Relaxed structures from a DFT study of Ruddlesden-Popper Sr4Ti3O10 with 1 La for Sr and 1 Na for Sr in 2 formula units; lowest arrangement found, stress-free

They can include metastable forms, forms that only their symmetry keeps from distorting, and reference structures, such as a clean host or a free molecule. Many lattices were held, and may come from another functional. Learned potentials proposed many of the starting structures, and made any amorphous part.

A crystal, started in the Ruddlesden–Popper n = 3 structure (1 La, 1 Na, 20 O, 6 Sr and 6 Ti atoms), loosely relaxed in PBEsol with the lattice free:
34
Lattice="3.8653 3.8713 -0.0065 3.8688 -3.8749 0.0038 -1.9277 -1.9169 -14.0215" pbc="T T T"
O 3.919 -2.243 -14.021
O 1.914 -1.874 -12.115
Sr 0.048 0.027 -12.089
Sr 3.909 0.04 -12.078
O 2.065 1.937 -12.132
O 2.033 -3.838 -10.177
O 3.917 -1.858 -10.213
O 0.056 -1.95 -10.096
Ti 1.982 -1.906 -10.112
O 1.94 0.029 -10.123
Ti 1.982 1.97 -10.069
Sr 0.048 0.041 -8.337
Sr 3.92 0.021 -8.341
O 2.036 -1.933 -8.163
O 5.804 -1.871 -8.192
O 0.119 -0.027 -5.895
O 3.839 0.06 -5.901
Na 2.006 1.966 -5.763
Sr 1.987 -1.875 -5.725
Ti 0.057 0.05 -4.056
Ti 3.918 0.051 -4.066
O 5.85 0.14 -3.962
O 4.031 -1.909 -3.909
O 1.986 -0.062 -3.788
O 3.808 1.962 -3.832
La 5.851 -1.837 -2.056
O 3.796 -3.853 -1.959
Sr 1.991 -1.884 -2.006
O 4.041 -0.062 -1.963
O 1.983 0.338 -0.193
O 4.192 1.938 -0.079
Ti 3.908 -3.814 -0.02
O 3.629 -1.93 -0.004
Ti 3.922 0.055 -0.044

A crystal, started in the Ruddlesden–Popper n = 3 structure (1 La, 1 Na, 20 O, 6 Sr and 6 Ti atoms), loosely relaxed in PBEsol with the lattice free:
34
Lattice="3.8609 3.8668 0.0037 3.8639 -3.8699 -0.0018 -1.9337 -1.9433 -14.1082" pbc="T T T"
O 1.683 -0.024 -14.073
O 2.161 -3.897 -14.011
O 3.862 -1.678 -13.905
Sr 3.874 -3.857 -12.162
La 3.871 0.063 -12.183
O 1.796 -1.956 -12.12
O 2.068 1.849 -12.108
O 1.724 -3.888 -10.254
O 3.87 -2.109 -10.282
O 2.14 -0.014 -10.185
Ti 1.944 -1.922 -10.114
Ti 5.805 -1.923 -10.148
O -0.001 -1.776 -10.096
Sr 3.873 -3.837 -8.334
Sr 3.879 0.008 -8.328
O 2.005 -1.998 -8.232
O 5.727 -1.933 -8.196
O 0.062 -0.043 -5.912
O 3.813 0.027 -5.906
Na 1.929 -1.917 -5.731
Sr 1.935 1.92 -5.715
Ti 0.002 -0.006 -4.078
Ti 3.865 -0.002 -4.072
O 3.856 -1.941 -3.919
O 5.797 -0.057 -3.94
O 3.869 1.928 -3.856
O 1.933 0.045 -3.82
Sr 1.936 -1.936 -2.097
Sr 5.794 -1.935 -2.052
O 3.783 -3.844 -1.904
O 3.952 -0.035 -1.897
Ti 3.869 -3.848 -0.072
Ti 3.865 0.022 -0.056
O 1.929 -0.314 -0.024

A crystal, started in the Ruddlesden–Popper n = 3 structure (1 La, 1 Na, 20 O, 6 Sr and 6 Ti atoms), relaxed in PBEsol with the lattice free:
34
Lattice="3.8708 3.8678 0.0052 3.8741 -3.8711 0.0021 -1.9487 -1.9396 -14.0322" pbc="T T T"
Ti 1.898 -1.939 -13.993
Ti 5.771 -1.922 -14.009
O 3.887 -1.658 -13.987
O 2.27 -3.871 -13.945
O 1.911 -1.853 -12.075
O 1.971 1.85 -12.061
Sr 0.015 0.008 -12.029
Sr 3.872 0.009 -12.028
O 1.896 -3.87 -10.165
O 3.882 -1.982 -10.129
O 0.005 -1.884 -10.069
Ti 1.941 1.939 -10.061
Ti 1.947 -1.928 -10.01
O 1.993 0.004 -10.039
Sr 3.872 -3.863 -8.282
Sr 3.892 0.005 -8.279
O 1.978 -1.988 -8.137
O 5.778 -1.886 -8.112
O 0.057 -0.093 -5.84
O 3.863 0.102 -5.833
Na 1.882 -1.928 -5.699
Sr 1.94 1.933 -5.677
Ti 3.861 -3.868 -4.004
Ti 3.857 0.006 -3.995
O 3.812 -1.931 -3.933
O 5.812 -0.13 -3.825
O 1.938 0.141 -3.765
O 3.898 1.94 -3.711
Sr 1.914 -1.933 -1.987
La 5.741 -1.924 -1.959
O 3.887 -3.727 -1.901
O 3.957 -0.137 -1.901
O 3.574 1.941 -0.128
O 1.959 -0.267 -0.022

A crystal, started in the Ruddlesden–Popper n = 3 structure (1 La, 1 Na, 20 O, 6 Sr and 6 Ti atoms), relaxed in r2SCAN+rVV10 with the lattice free:
34
Lattice="3.8733 3.8748 0.0032 3.874 -3.8755 0.0016 -1.9453 -1.9401 -14.0746" pbc="T T T"
Ti 1.92 -5.799 -14.055
O 2.248 -3.873 -14.024
Ti 1.919 -1.935 -14.032
O 3.886 -1.676 -14.045
O 1.926 -1.886 -12.113
Sr 0.012 0.009 -12.065
Sr 3.879 0.009 -12.067
O 1.958 1.893 -12.099
O 1.907 -3.872 -10.169
O 3.882 -1.969 -10.148
O 0.005 -1.895 -10.117
O 1.982 0.007 -10.101
Ti 1.943 1.943 -10.095
Ti 1.946 -1.93 -10.04
Sr 0.003 0.006 -8.305
Sr 3.885 0.007 -8.3
O 1.962 -1.959 -8.16
O 5.797 -1.909 -8.146
O 0.04 -0.058 -5.858
O 3.878 0.07 -5.852
Na 1.895 -1.934 -5.702
Sr 1.939 1.941 -5.705
Ti 3.869 -3.869 -4.021
Ti 3.867 0.008 -4.012
O 3.802 -1.932 -3.914
O 5.816 -0.137 -3.83
O 1.94 0.154 -3.796
O 3.926 1.945 -3.774
Sr 1.928 -1.931 -1.993
La 5.776 -1.923 -1.962
O 3.885 -3.786 -1.906
O 3.927 -0.082 -1.908
O 3.589 1.946 -0.082
O 1.953 -0.248 -0.008

A crystal, started in the Ruddlesden–Popper n = 3 structure (1 La, 1 Na, 20 O, 6 Sr and 6 Ti atoms), relaxed in LDA with the lattice free:
34
Lattice="3.8317 3.8313 0.0054 3.8349 -3.8345 0.0023 -1.9297 -1.9212 -13.9063" pbc="T T T"
Ti 1.899 -5.739 -13.886
Ti 1.897 -1.919 -13.865
O 3.838 -1.632 -13.862
O 2.249 -3.833 -13.825
O 1.887 -1.842 -11.96
O 1.945 1.841 -11.951
Sr 0.018 0.007 -11.914
Sr 3.839 0.009 -11.916
O 1.87 -3.832 -10.069
O 3.841 -1.968 -10.038
O 0.004 -1.859 -9.979
O 1.977 0.005 -9.956
Ti 1.922 1.921 -9.968
Ti 1.928 -1.91 -9.919
Sr 3.834 -3.826 -8.205
Sr 3.851 0.005 -8.202
O 1.956 -1.963 -8.051
O 5.717 -1.873 -8.035
O 0.059 -0.096 -5.797
O 3.828 0.104 -5.79
Na 1.851 -1.907 -5.658
Sr 1.92 1.915 -5.631
Ti 3.826 -3.831 -3.969
Ti 3.822 0.006 -3.961
O 3.753 -1.914 -3.897
O 5.75 -0.143 -3.788
O 1.915 0.152 -3.733
O 3.87 1.921 -3.684
Sr 1.906 -1.914 -1.974
O 3.837 -3.707 -1.888
La 5.703 -1.905 -1.942
O 3.902 -0.121 -1.887
O 3.521 1.923 -0.109
O 1.931 -0.275 -0.02
